Simulation summary

| Formula | Space group | System | Functional | Compression modulus [GPa] |
|---|---|---|---|---|
| Hf2Co | I4/mcm, no. 140 | nonmagnetic calculation | r2SCAN | 142 |